Computed values

compound & symmetry & method & result \\
\hline
HgCN2 & P21/c & r2SCAN+D4 & frequency of the lowest-lying optical mode 32 1/cm; frequency of the highest optical mode at the Γ point (LO–TO splitting included) 2213 1/cm; combined spectral width of the hyperbolic regions 307 1/cm; lowest polar transverse optical phonon frequency ω_TO 54 1/cm \\
Cs3BiBr6 & P21/c & r2SCAN+rVV10 & frequency of the lowest-lying optical mode 13 1/cm; highest vibrational frequency 166 1/cm \\
TlAgZnTe2 & I-4m2 & r2SCAN+rVV10 & frequency of the lowest-lying optical mode -22 1/cm; frequency of the highest optical mode at the Γ point (LO–TO splitting included) 169 1/cm \\
CsNa2P & Fm-3m & r2SCAN+rVV10 & frequency of the lowest-lying optical mode 96 1/cm; frequency of the highest optical mode at the Γ point (LO–TO splitting included) 213 1/cm; Na vibrational wavenumber (in phase with its own images) 135 1/cm \\
YBi2O4Cl & P4/mmm & r2SCAN+rVV10 & frequency of the lowest-lying optical mode 59 1/cm; frequency of the highest optical mode at the Γ point (LO–TO splitting included) 560 1/cm; combined spectral width of the hyperbolic regions 241 1/cm \\
Rb2PbSb4Te8 & P2/m & r2SCAN+rVV10 & frequency of the lowest-lying optical mode 28 1/cm; frequency of the highest optical mode at the Γ point (LO–TO splitting included) 165 1/cm \\
triclinic Mg2B2O5 & - & r2SCAN+rVV10 & frequency of the lowest-lying optical mode 125 1/cm; frequency of the highest optical mode at the Γ point (LO–TO splitting included) 1576 1/cm; combined spectral width of the hyperbolic regions 715 1/cm; lowest polar transverse optical phonon frequency ω_TO 147 1/cm \\
Li2BeF4 & Pnma & r2SCAN+rVV10 & frequency of the lowest-lying optical mode 75 1/cm; frequency of the highest optical mode at the Γ point (LO–TO splitting included) 1007 1/cm; combined spectral width of the hyperbolic regions 443 1/cm; lowest polar transverse optical phonon frequency ω_TO 281 1/cm \\
LiBaTeF & P4/nmm & r2SCAN+rVV10 & frequency of the lowest-lying optical mode 74 1/cm; frequency of the highest optical mode at the Γ point (LO–TO splitting included) 377 1/cm; Li vibrational wavenumber (in phase with its own images) 311 1/cm \\
LuZn4 & I4/mmm & r2SCAN & frequency of the lowest-lying optical mode 81 1/cm; maximum phonon frequency ω_max at the Gamma point (no NAC) 251 1/cm; Lu Einstein frequency (other atoms held fixed) 73 1/cm \\
NaAlBrCl3 & Cm & r2SCAN+rVV10 & frequency of the lowest-lying optical mode 62 1/cm; frequency of the highest optical mode at the Γ point (LO–TO splitting included) 521 1/cm; Na vibrational wavenumber (in phase with its own images) 95 1/cm \\
BaHfTeSe2 & Pnma & r2SCAN+rVV10 & frequency of the lowest-lying optical mode 26 1/cm; frequency of the highest optical mode at the Γ point (LO–TO splitting included) 245 1/cm \\
Li2Zr(CN2)3 & R-3c & r2SCAN+D4 & frequency of the lowest-lying optical mode -17 1/cm; frequency of the highest optical mode at the Γ point (LO–TO splitting included) 2283 1/cm \\
ferruccite (NaBF4) & Cmcm & r2SCAN+rVV10 & frequency of the lowest-lying optical mode 39 1/cm; frequency of the highest optical mode at the Γ point (LO–TO splitting included) 1187 1/cm; combined spectral width of the hyperbolic regions 187 1/cm \\
K2Li4Cu9Si5 & P4/nmm & r2SCAN & frequency of the lowest-lying optical mode 16 1/cm; maximum phonon frequency ω_max at the Gamma point (no NAC) 468 1/cm; K vibrational wavenumber (in phase with its own images) 81 1/cm \\
ZrV2H3 & Cc & r2SCAN & frequency of the lowest-lying optical mode 140 1/cm; maximum phonon frequency ω_max at the Gamma point (no NAC) 1511 1/cm; H vibrational wavenumber (in phase with its own images) 1290 1/cm \\